A Zn atom (bonded to 4 O; 2.84 Å from the defect) at interstitial H (charge -1; as H on metal; nearest metals In at 1.7 Å, Ga at 2.6 Å, In at 2.7 Å, Ga at 2.8 Å and Zn at 2.8 Å) in amorphous In-Ga-Zn-O (In:Ga:Zn = 1:4:1) was studied in r²SCAN (remark: such values missed their lab check; a learned potential made the glass; usually not the lowest form at this charge), where its ⁶⁷Zn quadrupolar coupling constant C_Q equals 14.7 MHz and its η (EFG) equals 0.27.
Within HSE06 on r2SCAN geometries, a Zn atom (bonded to 4 O; 2.95 Å from the defect) at an O vacancy holding two H (charge +2; as one H on metal and a hydroxyl; the missing O was bonded to 3 In; nearest metals In at 1.9 Å, In at 2.3 Å, In at 2.7 Å, Zn at 3.3 Å and Zn at 3.4 Å) in non-crystalline In-Zn oxide of metal composition In:Zn = 1:1 (remark: such values missed their lab check; a learned potential made the glass; includes a lasting rearrangement of the glass) is found to have a ⁶⁷Zn quadrupolar coupling constant C_Q of 49.9 MHz.
A Zn atom (bonded to 4 O at 1.98 to 2.03 Å) in non-crystalline In-Zn oxide of metal composition In:Zn = 1:5 (defect-free, quenched sample 5) was studied in r2SCAN with semicore states (remark: such values missed their lab check; a learned potential made the glass), where its ⁶⁷Zn quadrupolar coupling constant C_Q equals 22.5 MHz.
Within LAK on r2SCAN geometries, a Zn atom (neighbours O at 1.88, 1.97 and 2.10 Å; H at 1.64 Å; nearest metal Zn at 2.64 Å; 1.61 Å from the defect) at an O vacancy holding one H (charge +1; as H on metal; the missing O was bonded to 1 Ga and 3 Zn; nearest metals Zn at 1.6 Å, Ga at 2.3 Å, Zn at 2.5 Å, Ga at 3.0 Å and Zn at 3.2 Å) in amorphous In-Ga-Zn-O (In:Ga:Zn = 1:3:6) (remark: such values missed their lab check; a learned potential made the glass) is found to have a ⁶⁷Zn quadrupolar coupling constant C_Q of 35.2 MHz and a η (EFG) of 0.55.
Within LAK on r2SCAN geometries, a Zn atom (bonded to 4 O at 1.91 to 2.03 Å) in non-crystalline Ga-Zn oxide of metal composition Ga:Zn = 1:2 (defect-free, quenched sample 4) (remark: such values missed their lab check; a learned potential made the glass) is found to have a ⁶⁷Zn quadrupolar coupling constant C_Q of -21.6 MHz.
Within HSE06 on r2SCAN geometries, a Zn atom (bonded to 3 O; 3.92 Å from the defect) at an O vacancy (charge 0; the missing O was bonded to 1 Ga and 3 Zn; nearest metals Zn at 1.6 Å, Ga at 1.6 Å, Zn at 2.4 Å, Zn at 2.4 Å and Ga at 3.2 Å) in non-crystalline Ga-Zn oxide of metal composition Ga:Zn = 1:5 (remark: such values missed their lab check; a learned potential made the glass) is found to have a ⁶⁷Zn quadrupolar coupling constant C_Q of 58.4 MHz.
Within r²SCAN, a Zn atom (neighbours O at 1.90, 2.02 and 2.05 Å; H at 1.60 Å; nearest metal Zn at 2.92 Å; 1.6 Å from the defect) at interstitial H (charge -1; as H on metal; nearest metals Zn at 1.6 Å, In at 2.2 Å, Zn at 2.4 Å, In at 3.1 Å and Zn at 3.1 Å) in non-crystalline In-Zn oxide of metal composition In:Zn = 1:2 (remark: such values missed their lab check; a learned potential made the glass; usually not the lowest form at this charge) is found to have a ⁶⁷Zn quadrupolar coupling constant C_Q of -23.6 MHz and a η (EFG) of 0.72.
A Zn atom (bonded to 4 O and 1 H; to 4 O without the defect; 2.08 Å from the defect) at an O vacancy with one H 3.7 Å away (charge -1; as H on metal; the missing O was bonded to 2 Ga and 1 Zn; the metals nearest to the vacant site are Zn at 1.4 Å, In at 1.9 Å, Zn at 2.3 Å, Ga at 3.0 Å and Zn at 3.3 Å) in amorphous In-Ga-Zn-O (In:Ga:Zn = 1:1:2) was studied in HSE06 on r2SCAN geometries (remark: such values missed their lab check; a learned potential made the glass; metals trap two of the electrons, and in HSE06 such forms are almost never as stable as charge +1), where its ⁶⁷Zn quadrupolar coupling constant C_Q equals -13.4 MHz.
A Zn atom (bonded to 4 O at 1.94 to 2.08 Å) (the higher in coupling of 2 such) in amorphous In-Ga-Zn oxide (In:Ga:Zn = 1:2:1) (defect-free, quenched sample 7) was studied in r2SCAN with semicore states (remark: such values missed their lab check; a learned potential made the glass; the sign means little, as η is near 1), where its ⁶⁷Zn quadrupolar coupling constant C_Q equals -22.9 MHz.
Within LAK on r2SCAN geometries, a Zn atom (bonded to 3 O; to 4 O without the defect; 2.39 Å from the defect) at an O vacancy (charge +2; the missing O was bonded to 1 Ga and 3 Zn; nearest metals Zn at 2.3 Å, Zn at 2.4 Å, Zn at 2.6 Å, Ga at 3.0 Å and Zn at 3.4 Å) in amorphous In-Ga-Zn-O (In:Ga:Zn = 2:1:3) (remark: such values missed their lab check; a learned potential made the glass) is found to have a ⁶⁷Zn quadrupolar coupling constant C_Q of 53.4 MHz.
Within HSE06 on r2SCAN geometries, a Zn atom (bonded to 4 O; 3.03 Å from the defect) (the lower in coupling of 2 such) at an O vacancy (charge 0; the missing O was bonded to 4 Zn; nearest metals Zn at 1.2 Å, Zn at 1.5 Å, Zn at 2.6 Å, Zn at 3.0 Å and Zn at 3.0 Å) in amorphous In-Zn oxide (In:Zn = 1:3) (remark: such values missed their lab check; a learned potential made the glass; it may ionize in a larger cell; includes a lasting rearrangement of the glass) is found to have a ⁶⁷Zn quadrupolar coupling constant C_Q of -19.2 MHz.
A Zn atom (bonded to 4 O; 2.43 Å from the defect) at interstitial H (charge +1; as a hydroxyl; nearest metals Zn at 2.4 Å, In at 2.6 Å, In at 2.8 Å, In at 2.9 Å and In at 3.0 Å) in non-crystalline In-Zn oxide of metal composition In:Zn = 2:1 was studied in r²SCAN (remark: such values missed their lab check; a learned potential made the glass; the structure isn't a minimum in HSE06), where its ⁶⁷Zn quadrupolar coupling constant C_Q equals -18.2 MHz and its η (EFG) equals 0.25.
Within r²SCAN, a Zn atom (bonded to 5 O; to 6 O without the defect; 3.72 Å from the defect) at interstitial H (charge -1; as a hydroxyl; nearest metals Ga at 2.5 Å, Zn at 2.5 Å, Zn at 2.5 Å, Zn at 2.6 Å and Ga at 2.7 Å) in non-crystalline Ga-Zn oxide of metal composition Ga:Zn = 2:1 (remark: such values missed their lab check; a learned potential made the glass; metals trap two of the electrons; includes a lasting rearrangement of the glass) is found to have a ⁶⁷Zn quadrupolar coupling constant C_Q of 23.3 MHz and a η (EFG) of 0.58.
A Zn atom (bonded to 4 O at 1.96 to 2.01 Å) in non-crystalline Ga-Zn oxide of metal composition Ga:Zn = 1:1 (defect-free, quenched sample 7) was studied in LAK on r2SCAN geometries (remark: such values missed their lab check; a learned potential made the glass), where its ⁶⁷Zn quadrupolar coupling constant C_Q equals -7.7 MHz.
Within LAK on r2SCAN geometries, a Zn atom (bonded to 5 O; 4.00 Å from the defect) at an O vacancy holding one H (charge +1; as H on metal; the missing O was bonded to 1 In and 2 Ga; nearest metals Ga at 1.9 Å, Ga at 2.2 Å, In at 2.8 Å, In at 3.4 Å and In at 3.5 Å) in amorphous In-Ga-Zn-O (In:Ga:Zn = 3:1:1) (remark: such values missed their lab check; a learned potential made the glass) is found to have a ⁶⁷Zn quadrupolar coupling constant C_Q of -18.2 MHz.
Within r²SCAN, a Zn atom (neighbours O at 1.93, 2.01 and 2.08 Å; H at 1.58 Å; nearest metal Zn at 3.07 Å; 1.58 Å from the defect) at two interstitial H from a split H2 (charge 0; as one H on metal and a hydroxyl; the metals nearest to either H are Zn at 1.6 Å, Ga at 2.5 Å, Zn at 2.5 Å, Ga at 3.2 Å and In at 3.7 Å) in reduced-density amorphous InGaZnO4 (ρ = 4.75 g cm⁻³) (remark: such values missed their lab check; a learned potential made the glass; the sign means little, as η is near 1) is found to have a ⁶⁷Zn quadrupolar coupling constant C_Q of 24.5 MHz and a η (EFG) of 0.90.
A Zn atom (neighbours O at 1.97, 2.04, 2.07 and 2.16 Å; H at 1.73 Å; nearest metal In at 2.99 Å; 1.52 Å from the defect) at an O vacancy holding one H (charge -1; as H on metal; the missing O was bonded to 1 In, 1 Ga and 1 Zn; nearest metals Zn at 1.5 Å, In at 2.1 Å, Ga at 2.5 Å, Zn at 3.3 Å and Zn at 3.4 Å) in amorphous In-Ga-Zn-O (In:Ga:Zn = 5:1:3) was studied in r²SCAN (remark: such values missed their lab check; a learned potential made the glass; it may ionize in a larger cell; metals trap two of the electrons, and in HSE06 such forms are almost never as stable as charge +1), where its ⁶⁷Zn quadrupolar coupling constant C_Q equals 15.7 MHz and its η (EFG) equals 0.37.
A Zn atom (bonded to 4 O; 3.02 Å from the defect) at an O vacancy (charge 0; the missing O was bonded to 4 Zn; nearest metals Zn at 1.6 Å, Zn at 1.9 Å, Zn at 1.9 Å, Zn at 3.0 Å and In at 3.6 Å) in amorphous In-Ga-Zn-O (In:Ga:Zn = 1:1:4) was studied in HSE06 on r2SCAN geometries (remark: such values missed their lab check; a learned potential made the glass), where its ⁶⁷Zn quadrupolar coupling constant C_Q equals 31.0 MHz.
Within HSE06 on r2SCAN geometries, a Zn atom (bonded to 4 O; 3.31 Å from the defect) at interstitial H (charge +1; as a hydroxyl; nearest metals Ga at 2.4 Å, Ga at 2.5 Å, Ga at 2.9 Å, Ga at 3.1 Å and Zn at 3.3 Å) in amorphous Ga-Zn oxide (Ga:Zn = 5:1) (remark: such values missed their lab check; a learned potential made the glass) is found to have a ⁶⁷Zn quadrupolar coupling constant C_Q of -26.2 MHz.
A Zn atom (neighbours O at 1.92, 1.95, 2.05 and 2.12 Å; nearest metal Zn at 2.80 Å; 2.23 Å from the defect) at interstitial H (charge +1; as a hydroxyl; nearest metals Zn at 2.2 Å, In at 2.5 Å, Zn at 2.5 Å, In at 2.5 Å and In at 2.6 Å) in amorphous In-Ga-Zn-O (In:Ga:Zn = 5:1:6) was studied in r²SCAN (remark: such values missed their lab check; a learned potential made the glass), where its ⁶⁷Zn quadrupolar coupling constant C_Q equals 28.7 MHz and its η (EFG) equals 0.38.